DFT results

Al$_4$CO$_4$ (space group Cmc2$_1$, No. 36) by PBE => calculated band-gap energy 3.82 eV
Fe$_5$Mn$_3$Ti$_4$ (space group P$\bar{3}$m1, No. 164) by r2SCAN => magnetic moment per atom 0.65 Bohr magnetons per atom